DFT results

## Co4Mo2TaZr (space group P-4m2)
PET-OMat-S (machine-learned potential) results
formation energy: 0.1 eV per atom

## Mo3Ta3W2 (space group Imm2)
DFT (PBEsol) results
formation energy: -0.1 eV per atom

## AlB2O6Y (space group R-3)
HSE06 hybrid DFT results
formation energy: -3.1 eV per atom

## AlCaPt2Si (space group P4/nmm)
HSE06 hybrid DFT results
remark: doubtful: it includes the strain energy of another functional's geometry
formation energy: -1.1 eV per atom